Q: What does HSE06+D3 give for Cd3Ga3I3SeTe2 (P31m, trigonal)?
A: The crystal density is 5.313 g/cc, the average distance from each atom to its closest neighbor is 2.659 Å, the lattice constant a is 7.053 Å, the c is 9.149 Å and the mean distance between the Cd site and its first-shell neighbors is 2.564 Å.

Task: estimate the r²SCAN result for Al3Ge3Nb2Ni4 (I4/mmm, tetragonal).
Answer: crystal density 7.421 g/cc, average distance from each atom to its closest neighbor 2.545 Å, lattice constant a 4.035 Å, c 19.77 Å and Nb-site bond length averaged over the 12 nearest neighbours 2.860 Å

Task: estimate the r²SCAN result for S4ScY3 (Pm-3m, cubic).
Answer: crystal density 4.482 g/cc, average distance from each atom to its closest neighbor 2.731 Å, lattice constant a 5.462 Å, mean nearest-neighbour (NN) distance of scandium for a coordination number of 6 2.731 Å and mean nearest-neighbour (NN) distance of yttrium for a coordination number of 6 2.731 Å

Q: What does HSE06 give for Al3Ga2As5 (Imm2)?
A: The crystal density is 4.306 g/cc, the average distance from each atom to its closest neighbor is 2.460 Å, the lattice constant a is 4.020 Å, the cell parameter along the b axis is 20.10 Å, the c is 5.681 Å and the Ga-site bond length averaged over the 4 nearest neighbours is 2.464 Å.

Task: estimate the r²SCAN result for Cs2TlInTe2 (Pm) (1 + 1 superlattice).
Answer: crystal density 5.078 g/cc, average distance from each atom to its closest neighbor 3.335 Å, lattice constant a 6.593 Å, cell parameter along the b axis 4.908 Å, c 8.490 Å and interaxial angle β in the conventional cell 90.00 degrees

Q: What does r²SCAN give for Al2AuNi (R3m, rhombohedral)?
A: The crystal density is 8.711 g/cc, the average distance from each atom to its closest neighbor is 2.551 Å, the lattice constant a is 2.865 Å, the c is 24.90 Å and the Au-site bond length averaged over the 12 nearest neighbours is 2.785 Å.

Q: What does r²SCAN give for Rh2RuTi (P4/mmm, tetragonal)?
A: The crystal density is 10.55 g/cc, the average distance from each atom to its closest neighbor is 2.701 Å, the lattice constant a is 3.827 Å, the c is 3.811 Å and the Rh-site bond length averaged over the 12 nearest neighbours is 2.702 Å.

Q: What does r²SCAN give for Mo2PtTi3 (P4/mmm, tetragonal)?
A: The crystal density is 9.383 g/cc, the average distance from each atom to its closest neighbor is 2.716 Å, the lattice constant a is 3.176 Å, the c is 9.311 Å and the Pt-site bond length averaged over the 14 nearest neighbours is 2.918 Å.

Task: estimate the r²SCAN result for CsIrSe2 (P6_3/mmc, hexagonal).
Answer: crystal density 7.880 g/cc, average distance from each atom to its closest neighbor 2.782 Å, lattice constant a 3.925 Å, c 15.26 Å and Se-site bond length averaged over the 3 nearest neighbours 2.546 Å

Task: estimate the r²SCAN result for CuGeSb (P2_13, cubic).
Answer: crystal density 7.290 g/cc, average distance from each atom to its closest neighbor 2.536 Å, lattice constant a 6.171 Å and Cu-site bond length averaged over the 6 nearest neighbours 2.557 Å

Task: estimate the r²SCAN result for AlHfPdPt (F-43m, cubic).
Answer: crystal density 12.87 g/cc, average distance from each atom to its closest neighbor 2.770 Å, lattice constant a 6.397 Å and Al-site bond length averaged over the 8 nearest neighbours 2.770 Å

Task: estimate the r²SCAN result for ZnCdTe2 (Pmn21).
Answer: crystal density 5.587 g/cc, average distance from each atom to its closest neighbor 2.712 Å, lattice constant a 4.483 Å, cell parameter along the b axis 7.878 Å, c 7.287 Å and mean nearest-neighbour (NN) distance of zinc for a coordination number of 4 2.683 Å

Q: What does HSE06 give for Al2Ga5InO12 (P1, triclinic)?
A: The crystal density is 5.897 g/cc, the average distance from each atom to its closest neighbor is 1.904 Å, the lattice constant a is 5.771 Å, the cell parameter along the b axis is 5.826 Å, the c is 5.945 Å and the mean nearest-neighbour (NN) distance of indium for a coordination number of 6 is 2.145 Å.

Task: estimate the r²SCAN result for B4As3P (Cm).
Answer: crystal density 4.718 g/cc, average distance from each atom to its closest neighbor 2.017 Å, lattice constant a 12.42 Å, cell parameter along the b axis 3.322 Å, c 5.754 Å and interaxial angle β in the conventional cell 117.6 degrees

Task: estimate the r²SCAN result for MoS6Se2Sn3 (C2/m, monoclinic).
Answer: crystal density 4.607 g/cc, average distance from each atom to its closest neighbor 2.520 Å, lattice constant a 12.77 Å, cell parameter along the b axis 7.544 Å, c 7.314 Å and interaxial angle β in the conventional cell 124.8 degrees

Task: estimate the r²SCAN result for Ag4NiPdY6 (C2/m, monoclinic).
Answer: crystal density 6.915 g/cc, average distance from each atom to its closest neighbor 3.041 Å, lattice constant a 15.14 Å, cell parameter along the b axis 5.027 Å, c 8.719 Å and interaxial angle β in the conventional cell 125.1 degrees